First-principles data

Crystal  Case  Method  Remark  Result
amorphous InGaZnO$_4$  In atom (bonded to 5 O at 2.10 to 2.20 Å), defect-free, quenched sample 2  LAK on r2SCAN geometries  such values missed their lab check, which had only other elements; a learned potential made the glass  nuclear quadrupole interaction constant C_Q(¹¹⁵In) 185 MHz
amorphous InGaZnO_x (In/Ga/Zn molar ratio 10/1/1)  In atom (bonded to 5 O at 2.06 to 2.24 Å), defect-free, quenched sample 3  r2SCAN with semicore states  such values missed their lab check, which had only other elements; a learned potential made the glass  nuclear quadrupole interaction constant C_Q(¹¹⁵In) -266 MHz
In-Ga-O in the amorphous phase (In:Ga at. ratio 1:1)  In atom (bonded to 6 O; 3.79 Å from the defect) at an O vacancy holding two H (charge +2; as one H on metal and a hydroxyl; the missing O was bonded to 2 In and 1 Ga; nearest metals Ga at 1.9 Å, In at 2.3 Å, In at 2.3 Å, Ga at 3.6 Å and In at 3.7 Å)  HSE06 on r2SCAN geometries  such values missed their lab check, which had only other elements; a learned potential made the glass  nuclear quadrupole interaction constant C_Q(¹¹⁵In) -273 MHz
amorphous InGaZnO_x (In/Ga/Zn molar ratio 2/2/1)  In atom (bonded to 6 O; 4.00 Å from the defect) at interstitial H (charge -1; as a hydroxyl; nearest metals Zn at 2.4 Å, In at 2.7 Å, In at 2.8 Å, Ga at 2.9 Å and In at 3.1 Å)  HSE06 on r2SCAN geometries  such values missed their lab check, which had only other elements; a learned potential made the glass; metals trap two of the electrons, and in HSE06 such forms are almost never as stable as charge +1  nuclear quadrupole interaction constant C_Q(¹¹⁵In) -149 MHz
amorphous InGaZnO_x (In/Ga/Zn molar ratio 4/2/3)  In atom (bonded to 5 O; 3.14 Å from the defect) at an O vacancy (charge 0; the missing O was bonded to 2 In and 1 Ga; nearest metals Ga at 1.6 Å, In at 1.8 Å, In at 1.9 Å, In at 3.1 Å and Ga at 3.3 Å)  LAK on r2SCAN geometries  such values missed their lab check, which had only other elements; a learned potential made the glass  nuclear quadrupole interaction constant C_Q(¹¹⁵In) 203 MHz
amorphous In-Ga-Zn oxide (In:Ga:Zn = 2:1:2)  In atom (bonded to 5 O at 2.10 to 2.25 Å), defect-free, quenched sample 1  DFT-r2SCAN  such values missed their lab check, which had only other elements; a learned potential made the glass  nuclear quadrupole interaction constant C_Q(¹¹⁵In) 191 MHz; asymmetry η$_Q$ of the quadrupole coupling tensor 0.64
amorphous InGaZnO_x (In/Ga/Zn molar ratio 2/1/1)  In atom (bonded to 6 O; 2.69 Å from the defect) at an O vacancy (charge 0; the missing O was bonded to 2 In and 1 Ga; nearest metals In at 1.6 Å, In at 1.8 Å, In at 2.7 Å, Ga at 2.8 Å and Ga at 3.4 Å)  DFT-r2SCAN  such values missed their lab check, which had only other elements; a learned potential made the glass  nuclear quadrupole interaction constant C_Q(¹¹⁵In) -131 MHz; asymmetry η$_Q$ of the quadrupole coupling tensor 0.26
amorphous InGaZnO_x (In/Ga/Zn molar ratio 4/1/1)  In atom (bonded to 5 O; 3.32 Å from the defect) at interstitial H (charge -1; as a hydroxyl; nearest metals In at 2.4 Å, Zn at 2.5 Å, In at 2.5 Å, In at 2.8 Å and In at 2.9 Å)  LAK on r2SCAN geometries  such values missed their lab check, which had only other elements; a learned potential made the glass; metals trap two of the electrons, and in HSE06 such forms are almost never as stable as charge +1; includes a lasting rearrangement of the glass  nuclear quadrupole interaction constant C_Q(¹¹⁵In) -127 MHz